compound & symmetry & case & functional & remark & substitution energy [eV] \\
\hline
Ba$_{2}$SnBiO$_{6}$ & Fm$\bar{3}$m & Pb-for-Bi substitution (PbBi), 1 in 4 & r2SCAN & - & 0.11 \\
Pd$_{2}$AuSe$_{3}$ & P$\bar{3}$m1 & Sb-for-Au substitution (SbAu), 1 in 6 & PET-OMAD-S (machine-learned potential) & - & -1.04 \\
LaPtSn2 & P21/m & Al substituting for Sn (site 1 of 3), 1 in 16 & r2SCAN+SOC & doubtful: it includes the strain energy of another functional's geometry & -0.27 \\
Ba$_{2}$Au$_{5}$Ag$_{5}$ & Pmmm & Cs-for-Ba substitution (CsBa) (next to 12 Ag and 6 Au), 1 in 4 & PBEsol & - & 1.85 \\
PdTl$_{2}$ & I4/mcm & Li-for-Pd substitution (LiPd), 1 in 8 & r2SCAN+SOC & - & -0.13 \\
NaGaSi & P$\bar{3}$m1 & Mg-for-Na substitution (MgNa), 1 in 18 & r2SCAN & - & 0.96 \\
AgCu$_{2}$PS$_{4}$ & Pmn2$_{1}$ & Au-for-Ag substitution (AuAg), 1 in 4 & PBEsol & - & 0.56 \\
InGa$_{2}$P$_{2}$Sb & Imm2 & Ge-for-P substitution (GeP) (next to 4 Ga), 1 in 10 & SevenNet-0 (machine-learned potential) & - & 0.71 \\
CdZn4S2Se3 & Imm2 & I substituting for S (next to 4 Zn), 1 in 6 & PBEsol & doubtful & 1.99 \\
Cs$_{2}$InF$_{5}$ & P4/mmm & Sr-for-Cs substitution (SrCs), 1 in 8 & TM & doubtful: it includes the strain energy of another functional's geometry & -0.21 \\
CaY2Au2CuIn3 & Cm & Pd substituting for Au, 1 in 6 & HSE06 & - & -0.31 \\
lead(II) oxide & I4/m & Cu-for-Pb substitution (CuPb), 1 in 12 & rVV10 & - & 1.51 \\